DFT results

C22H36MnN6O12 (space group No. 2) by r²SCAN+rVV10 shifted to the HSE06 gap -> direct absorption onset at α = 1 μm⁻¹ 5.04 eV, calculated absorption onset relative to the band gap 1.67 eV, direct absorption onset at α = 10 μm⁻¹ 5.11 eV, optical absorption coefficient for vertical transitions at a wavelength of 589 nm 0.00 per μm, ideal solar cell efficiency for a 0.5 μm thick absorber with direct absorption only 0.1 %
BaBi6O4(AsO4)4 (space group No. 2) by r²SCAN shifted to the HSE06 gap -> direct absorption onset at α = 1 μm⁻¹ 4.79 eV, calculated absorption onset relative to the band gap 0.10 eV, direct absorption onset at α = 10 μm⁻¹ 4.99 eV, optical absorption coefficient for vertical transitions at a wavelength of 589 nm 0.00 per μm, ideal solar cell efficiency for a 0.5 μm thick absorber with direct absorption only 0.0 %
Ba7Pd(BO3)6 (space group No. 148) by r²SCAN shifted to the HSE06 gap -> direct absorption onset at α = 1 μm⁻¹ 3.02 eV, calculated absorption onset relative to the band gap 0.01 eV, direct absorption onset at α = 10 μm⁻¹ 3.02 eV, optical absorption coefficient for vertical transitions at a wavelength of 589 nm 0.00 per μm, ideal solar cell efficiency for a 0.5 μm thick absorber with direct absorption only 4.2 %
NaBiSi2O6 (space group No. 15) by r²SCAN shifted to the HSE06 gap + spin-orbit coupling -> direct absorption onset at α = 1 μm⁻¹ 4.65 eV, calculated absorption onset relative to the band gap 0.00 eV, direct absorption onset at α = 10 μm⁻¹ 4.97 eV, optical absorption coefficient for vertical transitions at a wavelength of 589 nm 0.00 per μm, ideal solar cell efficiency for a 0.5 μm thick absorber with direct absorption only 0.0 %
Y2GeMoO8 (space group No. 82) by r²SCAN shifted to the HSE06 gap -> direct absorption onset at α = 1 μm⁻¹ 4.03 eV, calculated absorption onset relative to the band gap 0.15 eV, direct absorption onset at α = 10 μm⁻¹ 4.10 eV, optical absorption coefficient for vertical transitions at a wavelength of 589 nm 0.00 per μm, ideal solar cell efficiency for a 0.5 μm thick absorber with direct absorption only 0.0 %
C6H16F2N2O6SU (space group P-1) by r²SCAN+rVV10 shifted to the HSE06 gap -> direct absorption onset at α = 1 μm⁻¹ 4.59 eV, calculated absorption onset relative to the band gap 0.09 eV, direct absorption onset at α = 10 μm⁻¹ 4.79 eV, optical absorption coefficient for vertical transitions at a wavelength of 589 nm 0.00 per μm, ideal solar cell efficiency for a 0.5 μm thick absorber with direct absorption only 0.0 %
K4ZnSi2O7 (space group No. 2) by r²SCAN shifted to the HSE06 gap -> direct absorption onset at α = 1 μm⁻¹ 5.64 eV, calculated absorption onset relative to the band gap 1.14 eV, direct absorption onset at α = 10 μm⁻¹ 6.58 eV, optical absorption coefficient for vertical transitions at a wavelength of 589 nm 0.00 per μm, ideal solar cell efficiency for a 0.5 μm thick absorber with direct absorption only 0.0 %
beta-NaGaO2 by r²SCAN shifted to the HSE06 gap -> direct absorption onset at α = 1 μm⁻¹ 4.69 eV, calculated absorption onset relative to the band gap 0.03 eV, direct absorption onset at α = 10 μm⁻¹ 5.16 eV, optical absorption coefficient for vertical transitions at a wavelength of 589 nm 0.00 per μm, ideal solar cell efficiency for a 0.5 μm thick absorber with direct absorption only 0.0 %
PdF2 (space group No. 14) by r²SCAN shifted to the HSE06 gap -> direct absorption onset at α = 1 μm⁻¹ 2.92 eV, calculated absorption onset relative to the band gap 0.07 eV, direct absorption onset at α = 10 μm⁻¹ 3.09 eV, optical absorption coefficient for vertical transitions at a wavelength of 589 nm 0.00 per μm, ideal solar cell efficiency for a 0.5 μm thick absorber with direct absorption only 5.4 %
Ba2YBiO6 (space group R-3) by r²SCAN shifted to the HSE06 gap -> direct absorption onset at α = 1 μm⁻¹ 4.22 eV, calculated absorption onset relative to the band gap 0.42 eV, direct absorption onset at α = 10 μm⁻¹ 4.51 eV, optical absorption coefficient for vertical transitions at a wavelength of 589 nm 0.00 per μm, ideal solar cell efficiency for a 0.5 μm thick absorber with direct absorption only 0.0 %
Li2CaNpBr8 (space group No. 2) by r²SCAN+rVV10 shifted to the HSE06 gap -> direct absorption onset at α = 1 μm⁻¹ 3.06 eV, calculated absorption onset relative to the band gap 0.20 eV, direct absorption onset at α = 10 μm⁻¹ 4.44 eV, optical absorption coefficient for vertical transitions at a wavelength of 589 nm 0.00 per μm, ideal solar cell efficiency for a 0.5 μm thick absorber with direct absorption only 3.9 %
Na3I2Br (space group No. 71) by r²SCAN+rVV10 shifted to the HSE06 gap -> direct absorption onset at α = 1 μm⁻¹ 4.86 eV, calculated absorption onset relative to the band gap 0.17 eV, direct absorption onset at α = 10 μm⁻¹ 5.81 eV, optical absorption coefficient for vertical transitions at a wavelength of 589 nm 0.00 per μm, ideal solar cell efficiency for a 0.5 μm thick absorber with direct absorption only 0.0 %
RbErP2O7 (space group No. 14) by r²SCAN shifted to the HSE06 gap (remark: 4f levels left out) -> direct absorption onset at α = 1 μm⁻¹ 8.05 eV, calculated absorption onset relative to the band gap 1.16 eV, direct absorption onset at α = 10 μm⁻¹ 8.61 eV, optical absorption coefficient for vertical transitions at a wavelength of 589 nm 0.00 per μm, ideal solar cell efficiency for a 0.5 μm thick absorber with direct absorption only 0.0 %
MnGeF6 (space group No. 14) by r²SCAN+U shifted to the HSE06 gap -> direct absorption onset at α = 1 μm⁻¹ 5.86 eV, calculated absorption onset relative to the band gap 0.69 eV, direct absorption onset at α = 10 μm⁻¹ 6.69 eV, optical absorption coefficient for vertical transitions at a wavelength of 589 nm 0.00 per μm, ideal solar cell efficiency for a 0.5 μm thick absorber with direct absorption only 0.0 %
C3H8CuN2O4 (space group No. 14) by r²SCAN+rVV10 shifted to the HSE06 gap -> direct absorption onset at α = 1 μm⁻¹ 4.05 eV, calculated absorption onset relative to the band gap 0.00 eV, direct absorption onset at α = 10 μm⁻¹ 4.08 eV, optical absorption coefficient for vertical transitions at a wavelength of 589 nm 0.00 per μm, ideal solar cell efficiency for a 0.5 μm thick absorber with direct absorption only 0.0 %
CsBe2GaF8 (space group No. 166) by r²SCAN shifted to the HSE06 gap -> direct absorption onset at α = 1 μm⁻¹ 8.56 eV, calculated absorption onset relative to the band gap 0.18 eV, direct absorption onset at α = 10 μm⁻¹ 9.82 eV, optical absorption coefficient for vertical transitions at a wavelength of 589 nm 0.00 per μm, ideal solar cell efficiency for a 0.5 μm thick absorber with direct absorption only 0.0 %
C9H15GdO12 (space group No. 9) by r²SCAN+rVV10 shifted to the HSE06 gap -> direct absorption onset at α = 1 μm⁻¹ 4.60 eV, calculated absorption onset relative to the band gap 0.40 eV, direct absorption onset at α = 10 μm⁻¹ 4.73 eV, optical absorption coefficient for vertical transitions at a wavelength of 589 nm 0.00 per μm, ideal solar cell efficiency for a 0.5 μm thick absorber with direct absorption only 0.0 %
SrAg2S2 (space group No. 141) by r²SCAN shifted to the HSE06 gap -> direct absorption onset at α = 1 μm⁻¹ 3.06 eV, calculated absorption onset relative to the band gap 0.03 eV, direct absorption onset at α = 10 μm⁻¹ 3.51 eV, optical absorption coefficient for vertical transitions at a wavelength of 589 nm 0.00 per μm, ideal solar cell efficiency for a 0.5 μm thick absorber with direct absorption only 3.8 %
KTlCaCl6 (space group P-31c) by r²SCAN+rVV10 shifted to the HSE06 gap -> direct absorption onset at α = 1 μm⁻¹ 3.92 eV, calculated absorption onset relative to the band gap 0.04 eV, direct absorption onset at α = 10 μm⁻¹ 4.08 eV, optical absorption coefficient for vertical transitions at a wavelength of 589 nm 0.00 per μm, ideal solar cell efficiency for a 0.5 μm thick absorber with direct absorption only 0.1 %
RbNa2VO4 (space group No. 121) by r²SCAN shifted to the HSE06 gap -> direct absorption onset at α = 1 μm⁻¹ 5.53 eV, calculated absorption onset relative to the band gap 0.04 eV, direct absorption onset at α = 10 μm⁻¹ 5.68 eV, optical absorption coefficient for vertical transitions at a wavelength of 589 nm 0.00 per μm, ideal solar cell efficiency for a 0.5 μm thick absorber with direct absorption only 0.0 %
SrFe(SeO4)2 (space group No. 2) by r²SCAN+U shifted to the HSE06 gap -> direct absorption onset at α = 1 μm⁻¹ 3.78 eV, calculated absorption onset relative to the band gap 1.06 eV, direct absorption onset at α = 10 μm⁻¹ 5.65 eV, optical absorption coefficient for vertical transitions at a wavelength of 589 nm 0.00 per μm, ideal solar cell efficiency for a 0.5 μm thick absorber with direct absorption only 0.8 %
Tl2Ga2Sb2O7 (space group No. 164) by r²SCAN shifted to the HSE06 gap -> direct absorption onset at α = 1 μm⁻¹ 4.24 eV, calculated absorption onset relative to the band gap 0.32 eV, direct absorption onset at α = 10 μm⁻¹ 4.57 eV, optical absorption coefficient for vertical transitions at a wavelength of 589 nm 0.00 per μm, ideal solar cell efficiency for a 0.5 μm thick absorber with direct absorption only 0.0 %
Tl2CaCdCl6 (space group No. 99) by r²SCAN+rVV10 shifted to the HSE06 gap -> direct absorption onset at α = 1 μm⁻¹ 5.66 eV, calculated absorption onset relative to the band gap 0.39 eV, direct absorption onset at α = 10 μm⁻¹ 5.90 eV, optical absorption coefficient for vertical transitions at a wavelength of 589 nm 0.00 per μm, ideal solar cell efficiency for a 0.5 μm thick absorber with direct absorption only 0.0 %
CoHF3 (space group P21/c) by r²SCAN+U+rVV10 shifted to the HSE06 gap -> direct absorption onset at α = 1 μm⁻¹ 5.20 eV, calculated absorption onset relative to the band gap 0.12 eV, direct absorption onset at α = 10 μm⁻¹ 7.62 eV, optical absorption coefficient for vertical transitions at a wavelength of 589 nm 0.00 per μm, ideal solar cell efficiency for a 0.5 μm thick absorber with direct absorption only 0.0 %
C10H8O4 (space group No. 2) by r²SCAN+rVV10 shifted to the HSE06 gap -> direct absorption onset at α = 1 μm⁻¹ 3.53 eV, calculated absorption onset relative to the band gap 0.16 eV, direct absorption onset at α = 10 μm⁻¹ 3.71 eV, optical absorption coefficient for vertical transitions at a wavelength of 589 nm 0.00 per μm, ideal solar cell efficiency for a 0.5 μm thick absorber with direct absorption only 1.1 %
KPa(PO4)2 (space group No. 147) by r²SCAN shifted to the HSE06 gap -> direct absorption onset at α = 1 μm⁻¹ 4.93 eV, calculated absorption onset relative to the band gap 0.47 eV, direct absorption onset at α = 10 μm⁻¹ 5.03 eV, optical absorption coefficient for vertical transitions at a wavelength of 589 nm 0.00 per μm, ideal solar cell efficiency for a 0.5 μm thick absorber with direct absorption only 0.0 %
SrSnTeO6 (space group No. 163) by r²SCAN shifted to the HSE06 gap -> direct absorption onset at α = 1 μm⁻¹ 5.15 eV, calculated absorption onset relative to the band gap 0.54 eV, direct absorption onset at α = 10 μm⁻¹ 5.64 eV, optical absorption coefficient for vertical transitions at a wavelength of 589 nm 0.00 per μm, ideal solar cell efficiency for a 0.5 μm thick absorber with direct absorption only 0.0 %
SrEuBr2F2 (space group P4mm) by r²SCAN+rVV10 shifted to the HSE06 gap -> direct absorption onset at α = 1 μm⁻¹ 3.67 eV, calculated absorption onset relative to the band gap 0.27 eV, direct absorption onset at α = 10 μm⁻¹ 4.49 eV, optical absorption coefficient for vertical transitions at a wavelength of 589 nm 0.00 per μm, ideal solar cell efficiency for a 0.5 μm thick absorber with direct absorption only 0.8 %
Cs2NaTlCl4 (space group No. 10) by r²SCAN+rVV10 shifted to the HSE06 gap -> direct absorption onset at α = 1 μm⁻¹ 4.80 eV, calculated absorption onset relative to the band gap 0.26 eV, direct absorption onset at α = 10 μm⁻¹ 5.22 eV, optical absorption coefficient for vertical transitions at a wavelength of 589 nm 0.00 per μm, ideal solar cell efficiency for a 0.5 μm thick absorber with direct absorption only 0.0 %
NaFeZr2F11 (space group No. 12) by r²SCAN+U shifted to the HSE06 gap -> direct absorption onset at α = 1 μm⁻¹ 4.93 eV, calculated absorption onset relative to the band gap 1.13 eV, direct absorption onset at α = 10 μm⁻¹ 8.11 eV, optical absorption coefficient for vertical transitions at a wavelength of 589 nm 0.00 per μm, ideal solar cell efficiency for a 0.5 μm thick absorber with direct absorption only 0.0 %
RbKSiSe3 (space group No. 12) by r²SCAN+rVV10 shifted to the HSE06 gap -> direct absorption onset at α = 1 μm⁻¹ 3.52 eV, calculated absorption onset relative to the band gap 0.64 eV, direct absorption onset at α = 10 μm⁻¹ 4.16 eV, optical absorption coefficient for vertical transitions at a wavelength of 589 nm 0.00 per μm, ideal solar cell efficiency for a 0.5 μm thick absorber with direct absorption only 1.2 %
C24H30F8N2O6 (space group No. 2) by r²SCAN+rVV10 shifted to the HSE06 gap -> direct absorption onset at α = 1 μm⁻¹ 5.12 eV, calculated absorption onset relative to the band gap 0.01 eV, direct absorption onset at α = 10 μm⁻¹ 5.21 eV, optical absorption coefficient for vertical transitions at a wavelength of 589 nm 0.00 per μm, ideal solar cell efficiency for a 0.5 μm thick absorber with direct absorption only 0.0 %